According to PBEsol, a (11-20)-oriented AlInPSb surface (P3m1, #156) (slab thickness = 6.4 Å) has an ionisation energy of 5.15 eV.

According to r²SCAN, a (110)-oriented O4PtSn surface (I41md, #109) (slab thickness = 9.3 Å) has an ionisation energy of 7.01 eV.

At the rVV10 level, a two-dimensional structure of MoSSe3W (P21/m, #11) (2L) shows an ionisation energy of 4.99 eV.

According to PBEsol, the (110) surface of MgCu2SiS2Se2 (Fmm2) (11.0 Å film) has an ionisation energy of 5.44 eV.

According to BEEF-vdW, a (100)-oriented Al2BaS4 surface (I422, #97) (slab thickness = 7.7 Å) has an ionisation energy of 6.56 eV.

According to LDA, a (11-20)-oriented Al4AsN2P surface (P3m1, #156) (slab thickness = 8.8 Å) has an ionisation energy of 4.94 eV.

According to r²SCAN, a (001)-oriented Ca2F8Rh surface (C2/m, #12) (slab thickness = 8.5 Å) has an ionisation energy of 6.44 eV.

According to WC, the (101) surface of CaWO4 (I41/a) (4.7 Å film) has an ionisation energy of 7.25 eV.

According to r²SCAN, a (110)-oriented BrF2HgRb surface (P21/m, #11) (slab thickness = 11.7 Å) has an ionisation energy of 6.97 eV.

At the HISS level, a two-dimensional structure of B7N4P3 (Cm, #8) (2L) (remark: doubtful) shows an ionisation energy of 5.19 eV.

According to PBEsol, a (010)-oriented Al4GaP2Sb3 surface (Cm, #8) (slab thickness = 4.2 Å) has an ionisation energy of 5.30 eV.

At the HISS level, a (100)-oriented As4BeGe2Zn surface (I-4, #82) (slab thickness = 11.0 Å) shows an ionisation energy of 5.66 eV.

At the r2SCAN+D3(BJ) level, a sheet of Mg2Al2S3Te2 (P-3m1) (2 layers) shows an ionisation energy of 5.52 eV.

At the mBEEF level, the (100) surface of Ag2S3 (Fdd2) (15.0 Å film) shows an ionisation energy of 5.72 eV.

At the r2SCAN+D3(BJ) level, a (001)-oriented InO4Ta surface (C2/m, #12) (slab thickness = 13.2 Å) shows an ionisation energy of 8.62 eV.

At the r2SCAN+D3(BJ) level, a two-dimensional structure of Bi3S4Sb3Te5 (P1, #1) (2L) (remark: doubtful) shows an ionisation energy of 4.77 eV.

At the PBEsol level, a (110)-oriented Pb2SSe3Sn2 surface (P4mm, #99) (slab thickness = 11.9 Å) shows an ionisation energy of 4.16 eV.

According to HSE06, a (010)-oriented O2Pb surface (Pnnm, #58) (slab thickness = 12.5 Å) has an ionisation energy of 8.54 eV.

According to r²SCAN, a (010)-oriented cotunnite-type Cl2Eu surface (slab thickness = 4.4 Å) has an ionisation energy of 3.86 eV.

According to LDA, a (010)-oriented Al2Ga3NP4 surface (Cm, #8) (slab thickness = 7.5 Å) has an ionisation energy of 5.74 eV.

According to LDA, a (100)-oriented AgGeInO4 surface (I-4, #82) (slab thickness = 5.4 Å) has an ionisation energy of 6.90 eV.

At the r2SCAN+rVV10 level, the neutral bromine vacancy in a sheet of BrH2Lu (supercell size: 32 atoms) shows an ionisation energy of 4.21 eV.

At the r²SCAN level, a (110)-oriented CaNaP surface (F-43m, #216) (slab thickness = 19.0 Å) shows an ionisation energy of 3.94 eV.

According to rev-vdW-DF2, a two-dimensional structure of ordered PtS1.5Se0.5 (P21/m, #11) (2L) has an ionisation energy of 5.61 eV.